Simulation summary

Compound; System; Functional; Remark; Rh 3d5/2 binding energy (referenced to the Fermi level, calibrated to one measured line) [eV]; Rh 3d5/2 CLS relative to the substrate component [eV]
bare Rh(111); "surface Rh atom (bonded to 9 Rh, and to O of the adsorbate; level with the adsorbate-free surface's top heavy atom; one of 3 alike) beside the adsorbed product of the step Cu(acac)2 → Cu(acac)* + acac*, coverage 1.01 per nm²"; RPBE ΔSCF on r2SCAN+rVV10 geometries; "its lab check passed, but had no case like this; the product may have lower forms"; 307.03; -0.19